DFT results

Si(OSiH3)2(CH3)-OSiH3 in an aqueous medium, before any attack on the bond shown by the dash by B3LYP-D4/C-PCM => Si–O(leaving group) distance 1.637 Å
second transition state in the aqueous cleavage of the Si-O bond of Si(OH)3-OSi(OH)3 (a cluster model of SiO2) by acid hydrolysis with H3O⁺, no further explicit waters, etchant at 1 mol/L, associative path; at this point: Si-O breaks by B3LYP-D4/C-PCM => Si–O(leaving group) distance 2.280 Å, modulus of the imaginary frequency ω_i 129 cm-1
prereaction complex for Si(OCH3)3(CH2CH2CH3)(g) + Si(CH3)(OSiH3)3(g) → Si(CH3)(OCH3)2(CH2CH2CH3)(g) + Si(OCH3)(OSiH3)3(g), singlet; second reactant: a molecular model of a methyl; surface modeled: a low-k organosilicate by ωB97X-D3(BJ) => d(Si–O) for the bond formed by the reaction 3.45 Å, Mayer bond index of the Si-O bond that the reaction creates 0.00
second transition state in the aqueous cleavage of the Si-O bond of SiH(OH)2-OSiH3 (a cluster model of hydrogen silsesquioxane) by acid hydrolysis with H3O⁺, 3 further explicit waters, etchant at 1 mol/L, associative path; at this point: Si-O breaks and H transfer by B3LYP-D4/C-PCM => Si–O(leaving group) distance 1.982 Å, modulus of the imaginary frequency ω_i 516 cm-1
intermediate in the aqueous cleavage of the Si-O bond of SiH(OH)2-OSiH3 (a cluster model of hydrogen silsesquioxane) by acid hydrolysis with H3O⁺, 3 further explicit waters, etchant at 1 mol/L, associative path; at this point: adduct by B3LYP-D4/C-PCM => Si–O(leaving group) distance 1.910 Å
first transition state in the aqueous cleavage of the Si-O bond of Si(NH2)2(OH)-OSiH3 (a cluster model of silicon oxynitride) by OH⁻, 3 further explicit waters, etchant at 1 mol/L, associative path; at this point: Si-O forms and H transfer by B3LYP-D4/C-PCM => Si–O(leaving group) distance 1.723 Å, modulus of the imaginary frequency ω_i 212 cm-1, forming Si–O bond distance 2.101 Å, entering group–reaction centre–leaving group angle 179 deg
the transition state of the gas-phase ligand exchange MoO2(acac)2 + Si2H6 → MoH(O)2(acac) + CH3C(O)CHC(CH3)OSiH2SiH3, singlet path; acac: acetylacetonate by ωB97X-D3(BJ) => forming Si–O bond length 2.01 Å, MBO(Si···O) for the bond being formed 0.48
gas-phase reaction Si(CH3)3(OCH3) + SiF(OSiH3)3 → SiF(CH3)3 + Si(OCH3)(OSiH3)3, second reactant: a molecular model of a fluoride; surface modeled: silica by ωB97X-D3(BJ) => internuclear separation of the reacting Si–O bond in the first reactant 1.66 Å, Mayer bond order of the first reactant's reacting silicon–oxygen bond 1.12, Hirshfeld stockholder charge of the first reactant's silicon atom 0.43 e, r(Si-F) for the reacting bond of reactant 2 1.58 Å, Mayer bond order in reactant 2 of the Si–F bond involved in the reaction 1.22, q_Hirshfeld(Si) at the reaction site in reactant 2 0.63 e
the first intermediate in the aqueous cleavage of the Si-O bond of SiF3-OSi(OH)3 (a cluster model of SiO2) by NH2O⁻, 3 further explicit waters, etchant at 1 mol/L, associative path; at this point: adduct by B3LYP-D4/C-PCM => Si–O(leaving group) distance 1.652 Å
the second intermediate in the aqueous cleavage of the Si-O bond of Si(OH)2F-OSi(OH)3 (a cluster model of SiO2) by acetic acid, 3 further explicit waters, etchant at 1 mol/L, associative path; at this point: adduct by B3LYP-D4/C-PCM => Si–O(leaving group) distance 1.882 Å
second intermediate in the aqueous cleavage of the Si-O bond of SiF3-OB(OH)2 (a cluster model of borosilicate glass) by HF, 3 further explicit waters, etchant at 1 mol/L, associative path; at this point: adduct by B3LYP-D4/C-PCM => Si–O(leaving group) distance 1.705 Å
SiO2 cluster model Si(OH)3-OSiH3 in the intermediate state of its Si–O bond-breaking reaction with HF2⁻ in water, 4 further explicit waters, etchant at 1 mol/L, associative path; at this point: adduct by B3LYP-D4/C-PCM => Si–O(leaving group) distance 1.756 Å, new Si–F bond length 1.738 Å, ∠(new bond, bond to LG) 177 deg
second TS in the Si-O bond-breaking reaction of the SiO2 model cluster Si(OH)F2-OSi(OH)3 with HF2⁻(aq), 3 further explicit waters, etchant at 1 mol/L, associative path; at this point: Si-F forms and H transfer by B3LYP-D4/C-PCM => Si–O(leaving group) distance 1.701 Å, modulus of the imaginary frequency ω_i 90 cm-1, forming Si–F bond distance 2.399 Å, entering group–reaction centre–leaving group angle 84 deg
first transition state in the aqueous cleavage of the Si-O bond of Si(OH)2F-OSiH3 (a cluster model of SiO2) by acid hydrolysis with H3O⁺, 4 further explicit waters, etchant at 1 mol/L, associative path; at this point: Si-O forms by B3LYP-D4/C-PCM => Si–O(leaving group) distance 1.617 Å, modulus of the imaginary frequency ω_i 144 cm-1, forming Si–O bond distance 2.338 Å, entering group–reaction centre–leaving group angle 81 deg
intermediate in the aqueous cleavage of the Si-O bond of Si(C(CH3)3)(OH)2-OSiH3 (a cluster model of a low-k film or a silane's monolayer) by F⁻, 3 further explicit waters, etchant at 1 mol/L, associative path; at this point: adduct by B3LYP-D4/C-PCM => Si–O(leaving group) distance 1.767 Å, new Si–F bond length 1.785 Å, ∠(new bond, bond to LG) 170 deg
the first transition state in the aqueous cleavage of the Si-O bond of Si(NH2)2(OH)-OSiH3 (a cluster model of silicon oxynitride) by H3PO4, 3 further explicit waters, etchant at 1 mol/L, associative path; at this point: Si-O forms and 3 H transfers by B3LYP-D4/C-PCM => Si–O(leaving group) distance 1.650 Å, modulus of the imaginary frequency ω_i 667 cm-1, forming Si–O bond distance 1.960 Å, entering group–reaction centre–leaving group angle 89 deg
fourth transition state in the aqueous cleavage of the Si-O bond of SiF3-OSiH3 (a cluster model of SiO2) by acid hydrolysis with H3O⁺, 3 further explicit waters, etchant at 1 mol/L, associative path; at this point: Si-O breaks by B3LYP-D4/C-PCM => Si–O(leaving group) distance 2.481 Å, modulus of the imaginary frequency ω_i 58 cm-1
the second intermediate in the aqueous cleavage of the Si-O bond of Si(OH)3-OSiH3 (a cluster model of SiO2) by water, 6 further explicit waters, in pure water, associative path; at this point: adduct by B3LYP-D4/C-PCM => Si–O(leaving group) distance 1.995 Å
TS1 structure for attack of HF on Si(OSiH3)(OH)2-OSiH3 (a molecular model of SiO2) leading to Si–O cleavage in water, 3 further explicit waters, etchant at 1 mol/L, associative path; at this point: Si-F forms and 2 H transfers by B3LYP-D4/C-PCM => Si–O(leaving group) distance 1.646 Å, modulus of the imaginary frequency ω_i 166 cm-1, forming Si–F bond distance 2.110 Å, entering group–reaction centre–leaving group angle 83 deg
second transition state in the aqueous cleavage of the Si-O bond of Si(OSiH3)2(OH)-OSiH3 (a cluster model of SiO2) by water (helped by H2PO4⁻), 3 further explicit waters, etchant at 1 mol/L, associative path; at this point: H transfer by B3LYP-D4/C-PCM => Si–O(leaving group) distance 1.781 Å, modulus of the imaginary frequency ω_i 583 cm-1
second transition state in the aqueous cleavage of the Si-O bond of Si(OH)2(O⁻)-OSiH3 (a cluster model of SiO2 in an alkali) by water (helped by H3PO4), 3 further explicit waters, etchant at 1 mol/L, associative path; at this point: H transfer by B3LYP-D4/C-PCM => Si–O(leaving group) distance 1.745 Å, modulus of the imaginary frequency ω_i 485 cm-1
SiH3-OH in an aqueous medium, before any attack on the bond shown by the dash by B3LYP-D4/C-PCM => Si–O(leaving group) distance 1.662 Å
third transition state in the aqueous cleavage of the Si-O bond of Si(OH)3-OSi(OH)3 (a cluster model of SiO2) by acid hydrolysis with H3O⁺, 4 further explicit waters, etchant at 1 mol/L, associative path; at this point: H transfer by B3LYP-D4/C-PCM (remark: a structure keeps a stray imaginary mode) => Si–O(leaving group) distance 1.923 Å, modulus of the imaginary frequency ω_i 540 cm-1
third transition state in the aqueous cleavage of the Si-O bond of Si(OH)3-OAl(OH)3⁻ (a cluster model of a silicate of Al) by acid hydrolysis with H3O⁺, 3 further explicit waters, etchant at 1 mol/L, associative path; at this point: Si-O breaks and H transfer by B3LYP-D4/C-PCM => Si–O(leaving group) distance 2.007 Å, modulus of the imaginary frequency ω_i 513 cm-1
second transition state in the aqueous cleavage of the Si-O bond of Si(OH)3-OTi(OH)3 (a cluster model of a silicate of Ti) by HF2⁻, 3 further explicit waters, etchant at 1 mol/L, associative path; at this point: Si-O breaks by B3LYP-D4/C-PCM => Si–O(leaving group) distance 2.188 Å, modulus of the imaginary frequency ω_i 162 cm-1
third transition state in the aqueous cleavage of the Si-O bond of Si(OH)F2-OSiH3 (a cluster model of SiO2) by HF with H3PO4, 3 further explicit waters, etchant at 1 mol/L, its parts already together, associative path; at this point: Si-O breaks by B3LYP-D4/C-PCM => Si–O(leaving group) distance 2.247 Å, modulus of the imaginary frequency ω_i 97 cm-1
first intermediate in the cleavage of the Si–O bond of the SiO2 cluster model SiF3-OSiF3 by HF in aqueous solution, 3 further explicit waters, etchant at 1 mol/L, associative path; at this point: adduct by B3LYP-D4/C-PCM => Si–O(leaving group) distance 1.669 Å
fourth transition state in the aqueous cleavage of the Si-O bond of SiH2(OH)-OSiH3 (a cluster model of hydrogen silsesquioxane) by HF with H3O⁺, 3 further explicit waters, etchant at 1 mol/L, its parts already together, associative path; at this point: Si-O breaks by B3LYP-D4/C-PCM => Si–O(leaving group) distance 2.572 Å, modulus of the imaginary frequency ω_i 71 cm-1
the second transition state in the aqueous cleavage of the Si-O bond of Si(OSiH3)2(OH)-OSiH3 (a cluster model of SiO2) by water (helped by NH3), 3 further explicit waters, etchant at 1 mol/L, associative path; at this point: Si-O breaks by B3LYP-D4/C-PCM => Si–O(leaving group) distance 2.363 Å, modulus of the imaginary frequency ω_i 174 cm-1
first transition state in the aqueous cleavage of the Si-O bond of Si(OSiH3)3-OH (a cluster model of SiO2) by OH⁻, 3 further explicit waters, etchant at 1 mol/L, associative path; at this point: Si-O forms and 2 H transfers by B3LYP-D4/C-PCM => Si–O(leaving group) distance 1.640 Å, modulus of the imaginary frequency ω_i 202 cm-1, forming Si–O bond distance 2.122 Å, entering group–reaction centre–leaving group angle 86 deg
first transition state in the aqueous cleavage of the Si-O bond of Si(OSiH3)2F-OSiH3 (a cluster model of SiO2) by water (helped by ethylenediamine), 3 further explicit waters, etchant at 1 mol/L, associative path; at this point: Si-O forms and H transfer by B3LYP-D4/C-PCM => Si–O(leaving group) distance 1.618 Å, modulus of the imaginary frequency ω_i 130 cm-1, forming Si–O bond distance 2.392 Å, entering group–reaction centre–leaving group angle 80 deg
second transition state in the aqueous cleavage of the Si-O bond of Si(OH)2F-OSi(OH)3 (a cluster model of SiO2) by acid hydrolysis with H3O⁺, 3 further explicit waters, etchant at 1 mol/L, associative path; at this point: H transfer by B3LYP-D4/C-PCM => Si–O(leaving group) distance 1.710 Å, modulus of the imaginary frequency ω_i 396 cm-1